Simulation summary

compound & case & method & d(H–Si) for the bond to the surface before the kick [Å] & pre-kick Bader charge of the kicked H [e] \\
\hline
Si(111):H (1 H per top Si) + 2.6 HF/nm² & recoil ejection of H from the surface, H recoil perpendicular to and away from the surface, site 1.44 Å below the outermost atom, 1 H–Si surface bond, cell area 1.15 nm², 0 K & DFT-r2SCAN & 1.49 & -0.61 \\